{"compound": "Zr2Ti2Pd3PtSi4", "space_group": "Fmm2", "method": "PET-OMat-S (machine-learned potential)", "bulk elastic modulus [GPa]": 139}
{"compound": "Mg2BiAsP2", "space_group": "P1", "method": "DFT-r2SCAN", "remark": "doubtful", "harmonic average of the effective mass of holes over crystal directions [m₀]": 0.436}
{"compound": "Ba4MgS5", "space_group": "R-3m", "method": "PET-OMAD-S+D3(BJ) (machine-learned potential)", "heat of formation [eV/atom]": -2.1}
{"compound": "Mg3GaN", "space_group": "Pm-3m", "method": "DFT-r2SCAN", "density [g/cm³]": 3.382, "mean nearest-neighbor separation [angstrom]": 2.303, "unit cell dimension a [angstrom]": 4.253, "mean bond length between the Ga site and its 12 nearest neighbours [angstrom]": 3.007}
{"compound": "SnTiGe2Te2", "space_group": "P4mm", "method": "DFT-HSE06", "V/N [Å^3/atom]": 22}
{"compound": "Sr3GeO5", "space_group": "P-43m", "system": "on the lattice of Ba3GeO5", "method": "DFT-PBEsol", "calculated E_g [eV]": 2.1}
{"compound": "TiMo2Si2C5", "space_group": "P3m1", "method": "AM05", "V/N [Å^3/atom]": 12}
{"compound": "MnFeAl", "space_group": "P4/nmm", "method": "DFT-r2SCAN", "remark": "doubtful: it relaxed to a cell whose proportions differ from the given one's by over 8%", "heat of formation [eV/atom]": -0.1}
{"compound": "YMnIr2Al", "space_group": "I-4m2", "method": "MACE-MPA-0 (machine-learned potential)", "remark": "not the ground state", "heat of formation [eV/atom]": -0.6}
{"compound": "B2NAs", "space_group": "P-4m2", "system": "-0.8% uniaxial strain along [001]", "method": "GFN1-xTB (tight binding)", "energy difference ΔE with respect to the unstrained lattice [meV atom⁻¹]": 0.648, "uniaxial tensile stress (negative in compression) [GPa]": -2.710}
{"compound": "InAlTe2", "space_group": "I4/mcm", "method": "PET-OMat-S (machine-learned potential)", "remark": "without LO-TO splitting", "ω_max(Γ) [cm-1]": 329}
{"compound": "caesium hexafluoroosmate(V)", "space_group": "R-3m", "system": "+3.6% shear strain between [1-100] and [11-20]", "method": "DFT-PBEsol", "remark": "without LO-TO splitting", "ω_max(Γ) [cm-1]": 664}